rev-vdW-DF2 gives HCOOH* → CHOH* + O* on Ru(10-15) precovered with 1.2 dmbd nm⁻² (1.69 nm² cell, dmbd: 2,3-dimethylbutadiene) a d(O–C) at the transition state for the bond being cleaved of 1.90 Å, a modulus of the imaginary harmonic frequency of the transition structure on a rigid slab of 333 cm^-1, a Bader charge on the adsorbate in the transition state (net) of -0.70 e and a zero-point vibrational energy correction to the forward reaction barrier of -0.07 eV.